| crystal | symmetry | functional | remark | formation enthalpy [eV per atom] |
|---|---|---|---|---|
| Y4HfRh5 | P4/mmm | PBEsol | - | -0.82 |
| Pd5Zn4Al | P4/mmm | r²SCAN+SOC | doubtful: it includes the strain energy of another functional's geometry | -0.65 |